{"formula": "Al3 As1 Ga1 N3", "sg": "Pm, No. 6", "xc": "r2SCAN", "density of states within about 0.2 eV of the Fermi energy [states/eV per atom]": 0.087}
{"formula": "beta-PdCu", "xc": "r2SCAN", "remark": "without LO-TO splitting", "highest Γ-point phonon frequency [cm⁻¹]": 213}
{"formula": "ordered Zr₀.₇₅Ti₀.₂₅S₂", "sg": "R3̄m, No. 166", "xc": "SevenNet-0 (machine-learned potential)", "volume per atom [Å3/atom]": 23}
{"formula": "Ir1 Rh6 Sc1", "sg": "Fm3̄m, No. 225", "xc": "r²SCAN+SOC", "density of states within about 0.2 eV of the Fermi energy [states/eV per atom]": 0.850}
{"formula": "Ca1 Ga1 Si1 Zn2", "sg": "I4̄m2, No. 119", "xc": "SevenNet-0 (machine-learned potential)", "polycrystalline shear modulus in the Voigt-Reuss-Hill approximation [GPa]": 10.51, "Young's modulus E in the Hill approximation [GPa]": 29.83, "elastic modulus C11 [GPa]": 70.92, "elastic modulus C12 [GPa]": 51.85, "elastic modulus C13 [GPa]": 57.93, "elastic modulus C33 [GPa]": 83.95}
{"formula": "krypton dichloride", "sg": "P4₂/mnm, No. 136", "xc": "BEEF-vdW", "remark": "without LO-TO splitting", "highest Γ-point phonon frequency [cm⁻¹]": 512}
{"formula": "S3 Se1", "sg": "P1, No. 1", "xc": "PBEsol+D3(BJ)", "calculated band-gap energy [eV]": 1.4}
{"formula": "InPbCrF6", "sg": "P3", "xc": "PBEsol+DMFT", "long-time d-shell moment in the paramagnet (maximum over sites) [Bohr magnetons]": 2.954, "largest instantaneous d-shell magnetic moment [Bohr magnetons]": 3.036}
{"formula": "Ir1 O12 Sm6", "sg": "R3̄, No. 148", "xc": "PBEsol", "remark": "doubtful", "volume per atom [Å3/atom]": 14}
{"formula": "Ce2 H4 Te1", "sg": "R3̄m, No. 166", "xc": "MACE-MPA-0 (machine-learned potential)", "elastic modulus C44 [GPa]": 37.39, "isotropic Poisson ratio (VRH)": 0.194, "polycrystalline longitudinal sound velocity [km s⁻¹]": 4.312, "speed of sound (shear waves, polycrystal) [km s⁻¹]": 2.656, "Debye temperature derived from elastic moduli [K]": 351.2}
{"formula": "Ag2 Ga1 Ge1 In1 O6", "sg": "C2, No. 5", "xc": "r2SCAN", "volume per atom [Å3/atom]": 14}
{"formula": "ordered GeTe₀.₂₅Se₁.₇₅", "sg": "P3m1, No. 156", "xc": "PBEsol", "remark": "doubtful", "density of states within about 0.4 eV of the Fermi energy [states/eV per atom]": 0.363}
{"formula": "gamma-silicon nitride", "case": "+2% (111) biaxial strain", "xc": "HSE06", "a [Å]": 7.803, "ρ_calc [g cm⁻³]": 3.924, "mean nearest-neighbor separation [Å]": 1.818, "min. Si–1NN distance [Å]": 1.770, "largest Si–ligand distance in the first coordination shell [Å]": 1.897, "strain component in the direction normal to (111) [%]": -0.438, "expt.": "unstrained Si3N4 (γ (cubic spinel), Fd-3m): a = 7.734 Å (synchrotron radiation); unstrained Si3N4 (γ, spinel, Fd-3m): density 4.03 g/cm³"}
{"formula": "Ag2 Hg1 S3 Se1 Si1", "sg": "Cm, No. 8", "xc": "r²SCAN+D3(BJ)-ATM", "electron band mass [m0]": 0.19}
{"formula": "CuAs", "sg": "P-3m1", "xc": "r2SCAN", "density of states within about 0.2 eV of the Fermi energy [states/eV per atom]": 0.372, "average Fermi velocity [10⁵ m/s]": 7.663, "polarization-averaged intraband plasma energy [eV]": 6.205, "in-plane Drude plasma frequency [eV]": 6.660, "bare c-axis plasma frequency ω_p,c [eV]": 5.176, "product of resistivity and electron mean free path, averaged over directions [10⁻¹⁶ Ω m²]": 11.06}
{"formula": "Au1 Ni3", "sg": "Pm3̄m, No. 221", "case": "lattice fixed to that of AuCu₃", "xc": "r2SCAN", "magnetization M [μ_B/atom]": 0.5, "expt.": "unstrained Ni0.75Au0.25 (alloy, Fm-3m): saturation moment per atom 0.32 μB (quenched solid solution, from saturation magnetisation extrapolated to 0 K)"}